Calculations on a free-standing (110) film of 6 cation layers cut from rutile (P42/mnm) TiO2 (2×1 cell, bare, doped with 2 Sm for Ti and 1 O vacancy per 38 Å² cell, dopants in the second cation layer) with PBEsol on r2SCAN+rVV10 geometries (remark: the same calculation in r2SCAN+rVV10 missed its lab check) yield a segregation energy relative to the film centre, negative if favourable of -0.248 eV per Sm.